DFT results

Mg4ScTi3Rh4Pt4 (P-42m, #111)
functional: hybrid DFT (HSE06)
mean density of states in a window of roughly ±0.4 eV centred on EF: 0.397 states/eV per atom

TiTaRu6 (P4/mmm), neutral Ta vacancy, 32-atom cell
functional: HSE12
mean density of states in a window of roughly ±0.4 eV centred on EF: 0.807 states/eV per atom

Hf2PdZnGe2 (Pmc21), Au substituting for Zn, 1 in 4
functional: r2SCAN+SOC
mean density of states in a window of roughly ±0.4 eV centred on EF: 0.448 states/eV per atom

YPdTl (P31m), Sn substituting for Tl, 1 in 9
functional: DFT (r2SCAN)
mean density of states in a window of roughly ±0.4 eV centred on EF: 0.553 states/eV per atom

Pd3NiSe4 (P4_2/m, #84), neutral Se vacancy (V_{Se}), 32-atom simulation cell
functional: hybrid DFT (HSE06)
remark: doubtful: the average over energy may be far from the value at the Fermi level itself, and can even change the other way
mean density of states in a window of roughly ±0.4 eV centred on EF: 0.135 states/eV per atom

Ti3Ni (Pm-3n, #223)
functional: BEEF-vdW
mean density of states in a window of roughly ±0.4 eV centred on EF: 1.395 states/eV per atom

La2VIr4Si3 (P-4m2, #115), neutral interstitial Ir (Ir_{i}), 30-atom simulation cell
functional: hybrid DFT (HSE06)
mean density of states in a window of roughly ±0.4 eV centred on EF: 0.363 states/eV per atom
spin polarisation near the Fermi level: 0.51 %
largest local magnetic moment (spin contribution): 1.452 Bohr magnetons

PtNi5Ga2 (I4/mmm), Pb substituting for Ga, 1 in 8
functional: DFT-PBEsol
mean density of states in a window of roughly ±0.4 eV centred on EF: 0.972 states/eV per atom
spin polarisation near the Fermi level: -25.78 %
M_tot per cell: 5.403 Bohr magnetons
largest local magnetic moment (spin contribution): 0.346 Bohr magnetons

Zr3InC (Pm-3m), Nb substituting for Zr, 4.17% Nb
functional: r2SCAN+SOC
mean density of states in a window of roughly ±0.4 eV centred on EF: 0.526 states/eV per atom

L12 TiPd3 (Pm-3m), As substituting for Pd, 1 in 24
functional: hybrid DFT (HSE06)
mean density of states in a window of roughly ±0.4 eV centred on EF: 0.584 states/eV per atom

δ′-Ti2N (I41/amd), Bi substituting for Ti, 1 in 20
functional: hybrid DFT (HSE06)
mean density of states in a window of roughly ±0.4 eV centred on EF: 0.373 states/eV per atom

MgIn2 (I4/mmm), neutral Mg vacancy, 27-atom cell
functional: DFT-PBEsol
mean density of states in a window of roughly ±0.4 eV centred on EF: 0.437 states/eV per atom